crystal	symmetry	case	theory	result	measured
Mg3Sb2	P-3m1	-0.75% biaxial strain in the (0001) plane	DFT (PBEsol)	lowest optical phonon frequency at Γ (imaginary shown as negative) 76.79 cm⁻¹	-
Cd2SSe	P3m1	P3m1 order with 25% unlike pairs	DFT (PBEsol)	V/N 26.5 Å³/atom	-
NbP	No. 109	-	PET-OMAD-S (machine-learned potential)	V/N 15.6 Å³/atom	-
Co	No. 225	-	RPBE	bulk modulus B0 187 GPa	bulk modulus = 187 GPa (fcc)